| Compound | Symmetry | Case | Functional | Remark | Result |
|---|---|---|---|---|---|
| wurtzite-type Al₀.₆₇Sc₀.₃₃N with lanthanum substituted on 8.33% of the cation sites | - | fully relaxed, single Al₂₈Sc₁₆La₄N₄₈ SQS | PBEsol | the same calculation in r2SCAN+rVV10 missed its lab check | ε∞,⊥ 5.98; high-frequency relative permittivity ε∞ along c 6.15 |
| pair of neutral Al and Rb atoms in vacuum | - | lowest-energy electronic state found | scalar-relativistic r2SCAN | - | energy difference ΔE between the second-lowest and lowest electronic configurations found at a separation of 0.25 Å 0.02 eV; energy difference ΔE between the second-lowest and lowest electronic configurations found at a separation of 0.35 Å 0.69 eV; energy difference ΔE between the second-lowest and lowest electronic configurations found at a separation of 0.4 Å 0.01 eV; energy difference ΔE between the second-lowest and lowest electronic configurations found at a separation of 0.45 Å 0.22 eV; energy difference ΔE between the second-lowest and lowest electronic configurations found at a separation of 0.5 Å 0.19 eV; energy difference ΔE between the second-lowest and lowest electronic configurations found at a separation of 0.6 Å 0.29 eV |
| Si(OH)₃-GeH₃ cluster model of SiGe at the second transition state of silicon–germanium bond scission by OH⁻ in aqueous medium | - | 3 further explicit waters, etchant at 1 mol/L, associative path; at this point: Si-Ge breaks | B3LYP-D4/C-PCM | - | length of the Si–Ge bond to the leaving group 2.953 Å; absolute value of the imaginary frequency 132 cm^-1 |
| formation of Mo(NH)F₆* and H* from Mo(NH₂)F₆* on the Mo/N-terminated β-Mo₂N(001) slab | - | - | r2SCAN+rVV10//rev-vdW-DF2 | this method puts whole depositions too far uphill; may include the slab's own magnetism | energy of reaction with all species adsorbed separately 0.44 eV |
| the reaction NH* → H* + N* on Si-terminated Mo3Si(110) | - | - | rev-vdW-DF2 | this method missed its lab check | intrinsic activation energy of the surface step, from the adsorbed reactant 1.43 eV |
| decomposition of chemisorbed or physisorbed AlH₂ to surface-bound AlH and H on Al/Sc-terminated Al₃Sc(111) | - | - | harmonic transition-state theory on RPBE//rev-vdW-DF2 | - | log10(kf/s⁻¹) at 200 °C 9.1; log10(kf/s⁻¹) at 300 °C 9.8; log10(kf/s⁻¹) at 400 °C 10.3; log10 kb (s⁻¹ per site, unit coverages) at 300 °C 8.8 |
| amorphous InGaZnO4 (cooled at 270 K/ps) | - | O atom (bonded to 1 In, 1 Ga and 1 Zn; 2.25 Å from the defect) at interstitial H (charge +1; as a hydroxyl; nearest metals In at 2.5 Å, Zn at 2.5 Å, Zn at 2.7 Å, Zn at 2.7 Å and In at 2.7 Å) | HSE06 on r2SCAN geometries | such values missed their lab check; a learned potential made the glass | ¹⁷O QCC (C_Q) 5.03 MHz |
| alpha-PbO₂-type polymorph of TiO₂ with 1 indium and 1 tantalum co-substituted for titanium in every 8 formula units | - | most favorable arrangement found, no external stress | LDA | the same calculation in r2SCAN+rVV10 missed its lab check; these methods wrongly put other TiO2 phases below rutile; the α-PbO2-type cell's phonons weren't tested | E − E_rutile -50.7 meV per formula unit |
| Ti3Ni4 | R-3 | r2SCAN structure | LAK + Boltzmann transport with a constant relaxation time | the same calculation in r2SCAN missed its lab check on Hall coefficients for a constant mean free path | ordinary Hall coefficient R0 at 295 K in a weak field parallel to a (negative for electron-like carriers) 1.80 ×10⁻¹⁰ m³/C; low-field ordinary Hall coefficient RH at 295 K for B ∥ c -0.217 ×10⁻¹⁰ m³/C; ordinary Hall coefficient R0 in the weak-field limit at 295 K, averaged over directions (negative for electron-like carriers) 1.13 ×10⁻¹⁰ m³/C |
| a-SiO₂ (4.1 OH/nm²) | - | MoF6 adsorbed on a full inhibitor layer of bis(dimethylamino)dimethylsilane (bound by SiMe2(NMe2)2 + H* → SiC4H12N* + C2H7N; 2.1 per nm²), less one molecule per cell,, surface cell area 1.45 nm² | transition-state theory on r2SCAN+rVV10 | not checked against measurements; its electronic state is in doubt; one patch of a glass that a learned potential made; the reference layer relaxed to a lower form; the slab has a lower form; with estimated vibrations | activation energy for molecular desorption from the Arrhenius equation at 400 °C 0.34 eV; log10 of the prefactor of molecular desorption in s⁻¹ at 400 °C 15.3; 250 °C rate constant for desorption as the intact molecule, as log10(k/s⁻¹) 12.0; 400 °C rate constant for desorption as the intact molecule, as log10(k/s⁻¹) 12.7; 550 °C rate constant for desorption as the intact molecule, as log10(k/s⁻¹) 13.2 |
| polar orthorhombic (Pca21) Hf0.5Zr0.5O2 with Cr on 12.5% of the cation sites and compensating vacancies on 3.12% of the O sites | - | stress-free, one quasi-random Hf14Zr14Cr4O62 cell | HSE06 | not checked against measurements | ⟨ε∞⟩ 4.55 |
| isolated Mo adatom on Ta(110) with 25% Ga in the top layer | - | - | transition-state theory on PBEsol with r2SCAN+rVV10's prefactor | not checked against measurements; the added element's arrangement is assumed | single-path hopping rate in the most favourable direction at 25 °C 1.4e-11 s⁻¹; single-path hopping rate in the most favourable direction at 100 °C 7.7e-07 s⁻¹; single-path hopping rate in the most favourable direction at 250 °C 0.19 s⁻¹; single-path hopping rate in the most favourable direction at 400 °C 190 s⁻¹ |
| wurtzite Al₀.₆₇Sc₀.₃₃N co-doped with Ca (8.33% of cation sites) and Hf (8.33% of cation sites) | - | single-domain, fully relaxed Al₂₄Sc₁₆Hf₄Ca₄N₄₈ supercell, one special quasi-random structure | HSE06 | the same calculation in r2SCAN+rVV10 missed its lab check; functionals disagree widely | film piezoelectric modulus d33,f under substrate clamping, along c 21.49 pm/V |
| gaseous HfCl3(NiPr2) | - | - | PBE0-D3(BJ) | - | shortest Hf-Cl bond in the coordination sphere of the central atom 2.325 Å; maximum Hf-Cl distance between the central atom and its ligands 2.341 Å; d_Hf-N (central atom-ligand bond) 1.965 Å; intrinsic atomic orbital (IAO) charge of the central Hf atom 1.23 e; QTAIM charge on the central Hf 2.41 e |
| HfZrO4 | P-1 | Cr on Zr's site, an ordered alloy | G0W0 from r2SCAN + r2SCAN relaxation energies | less sure for a partly filled d or f shell; the host's gap may be too narrow; not converged with the cell's size; not checked against measurements | double donor level (2+/+) above Ev 0.84 eV |
| amorphous In-Ga-Zn oxide (In:Ga:Zn = 4:1:1) | - | Zn atom (bonded to 4 O; 2.71 Å from the defect) at interstitial H (charge +1; as a hydroxyl; nearest metals In at 2.4 Å, In at 2.6 Å, In at 2.7 Å, Zn at 2.7 Å and In at 3.1 Å) | r²SCAN | such values missed their lab check; a learned potential made the glass | C_Q(⁶⁷Zn) -15.0 MHz; EFG asymmetry parameter η 0.40 |
| ligand exchange [PtCl₂(OH)₂(H₂O)₂] + Cl⁻ + H⁺ ⇌ [PtCl₃(OH)(H₂O)₂] + H₂O in water | - | - | PBE0-D3(BJ)/SMD//B3LYP-D4 with no outer waters and a literature proton hydration energy | not checked against measurements, and ωB97M-V/SMD's mean absolute error on binding constants is 8.1 log units | log10(Keq) at T = 25 °C 12.9 |
| initially adsorbate-free β-Si₃N₄(0001) surface in a rearranged configuration, with N atoms replaced at an areal density of 4.0 nm⁻², each by 3 Cl | - | 1.50 nm² supercell | r2SCAN+rVV10 | a rebuilt layer, which a real surface needn't reach; from a provisional projection | initial-state average ICOHP of the back bonds to N left unbroken, for surface Si that gains 1 added Cl neighbors -8.17 eV; avg. ICOHP (Si–N back bonds, intact), after modification, surface Si bound to 1 added Cl -7.91 eV |
| cleavage of the B–O bond in the borosilicate glass model cluster B(OH)₂-OSi(OH)₃ by aqueous H₃PO₄ | - | 2 additional explicit water molecules, 1 M etchant, associative pathway, not the lowest path found | ωB97M-V/SMD//B3LYP-D4 | this method missed its lab check | effective activation Gibbs energy at 25 °C (maximum rise above the lowest preceding minimum, reactants included) 61.1 kJ mol⁻¹ |
| bare CoSi2(111), ending in a Si-Co-Si trilayer | - | C atom (in C2H5; bonded to 2 H and C, and to Si of the surface) of reacted GaEt3 (split into C4H10Ga (on Co and Si) and C2H5 (on Si)), coverage 0.91 per nm² | r2SCAN ΔSCF on r2SCAN+rVV10 geometries | its lab check passed, but had no case like this; other products may be lower | C 1s core-level binding energy relative to EF (calibrated against one experimental peak) 283.27 eV |
| amorphous phase of In-Ga-Zn-O with 10:1:1 cation stoichiometry | - | O atom (bonded to 3 In; 3.07 Å from the defect) at an O vacancy holding one H (charge +1; as H on metal; the missing O was bonded to 3 In; nearest metals In at 2.1 Å, In at 2.2 Å, In at 2.3 Å, In at 3.5 Å and In at 3.8 Å) | r²SCAN | such values missed their lab check; a learned potential made the glass | ¹⁷O QCC (C_Q) 6.31 MHz; EFG asymmetry parameter η 0.29 |
| polar orthorhombic (Pca21) ZrO2 with Zn on 6.25% of the cation sites and compensating vacancies on 3.12% of the O sites | - | stress-free, one quasi-random Zr30Zn2O62 cell, uniform polarization reversal with oxygen crossing the cation planes, through Pbcm | HSE06 on r2SCAN+rVV10 geometries | includes an atom's hop to another site | theoretical band-gap energy (at the transition state) 4.79 eV |
| the gas-phase reaction Si(CH3)3(N(CH3)2) + SiH3OH → Si(CH3)3(OSiH3) + HN(CH3)2 | - | second reactant: a molecular model of a lone silanol, in its smallest model; surface modeled: silica | ωB97X-D3(BJ) | - | activation entropy at 298 K and 1 bar relative to the separated reactants on the singlet surface -183.1 J/(mol K); zero-point energy of the singlet transition state relative to the separated reactants 10.2 kJ mol⁻¹ |
| amorphous Ga₂O₃ | - | O atom (bonded to 3 Ga; 3.30 Å from the defect) at an O vacancy holding one H (charge -1; as H on metal; the missing O was bonded to 3 Ga; nearest metals Ga at 1.3 Å, Ga at 1.6 Å, Ga at 2.6 Å, Ga at 3.5 Å and Ga at 3.5 Å) | LAK on r2SCAN geometries | such values missed their lab check; a learned potential made the glass; metals trap two of the electrons, and in HSE06 such forms are almost never as stable as charge +1 | ¹⁷O QCC (C_Q) 5.38 MHz |
| gas-phase ion-pair formation e⁻ + Ta(NtBu)Br → Ta(NtBu)⁺ + Br⁻ + e⁻ | - | - | PBE0-D3(BJ)//ωB97X-D3(BJ) | not checked against measurements; a ground state's spin is unsure | thermochemical reaction threshold ΔE(0 K) 7.47 eV |
| the aqueous half-reaction [Cu(C6H5O7)(H2O)3]⁻ + e⁻ ⇌ [Cu(C6H5O7)(H2O)]²⁻ + 2 H2O | - | ligand, in any protonation state: citrate | ωB97M-V/C-PCM//B3LYP-D4 with no outer waters and a literature proton hydration energy | the same calculation in ωB97M-V/SMD missed its lab check | standard reduction potential E° versus the standard hydrogen electrode 0.04 V |
| SiICH₂CHCH₂ adsorbed on the NiSi (010) facet terminated by nickel and silicon (b axis shortest, c axis longest) | - | - | rev-vdW-DF2 | - | r(Si–I) within the adsorbate 2.68 Å |
| Au/Au(111), single adatom at an A-type step | - | - | transition-state theory on r2SCAN+rVV10 | this method missed its lab check on barriers; only a scale, as the barrier is under 3 kT | per-path rate constant for adatom hopping on the terrace at 250 °C 6.4e+10 s⁻¹; per-path rate constant for adatom hopping on the terrace at 400 °C 1.2e+11 s⁻¹ |
| TiO₂ (anatase, 8 f.u.) with Ti partially replaced by 4 In and 4 Ta | - | most stable ordering identified (P2/c), optimized at zero stress, undistorted anatase axes labeled so that a ≤ b | PBEsol | the same calculation in PBEsol on the r2SCAN+rVV10 structure missed its lab check | optical dielectric constant ε_opt (E ∥ a) 4.38; ε∞ along b 4.38; ε∞ (E ∥ c) 4.40 |
| a-In-Zn-O (cation ratio In:Zn = 1:5) | - | Zn atom (with a share of the trapped electrons; neighbours O at 2.04, 2.05 and 2.08 Å; nearest metal Zn at 2.70 Å; 1.51 Å from the defect) at an O vacancy (charge 0; the missing O was bonded to 4 Zn; nearest metals Zn at 1.5 Å, Zn at 1.8 Å, Zn at 2.0 Å, Zn at 2.4 Å and Zn at 3.2 Å) | r²SCAN | a learned potential made the glass | s-electron gain inside the atomic sphere vs. the same atom with no defect 0.06 |
| the gas-phase ligand exchange Rh(CH2CHCH2)3 + SiH2I2 → Rh(CH2CHCH2)2I + SiH2ICH2CHCH2 | - | - | transition-state theory with Eckart tunneling on ωB97M-V//ωB97X-D3(BJ) | not checked against measurements | log10 k at 100 °C (high-pressure limit, k in cm³ molecule⁻¹ s⁻¹) -19.2; log10 k at 200 °C (high-pressure limit, k in cm³ molecule⁻¹ s⁻¹) -18.6; log10 k at 300 °C (high-pressure limit, k in cm³ molecule⁻¹ s⁻¹) -18.1; log10 k at 400 °C (high-pressure limit, k in cm³ molecule⁻¹ s⁻¹) -17.8 |
| model native oxide of Mo: a-MoO₃, 4.1 OH nm⁻² | - | tetrakis(dimethylamido)hafnium adsorbed on a full inhibitor layer of acetic acid (bound by AcOH + OH* → C2H3O2* + H2O; 4.1 per nm²), less one molecule per cell,, surface cell area 1.46 nm² | optB88-vdW//r2SCAN+rVV10 | not checked against measurements; a structure isn't fully relaxed; its electronic state is in doubt; one patch of a glass that a learned potential made; the reference layer relaxed to a lower form | adsorption energy for molecular (undissociated) adsorption, negative if favourable -1.78 eV |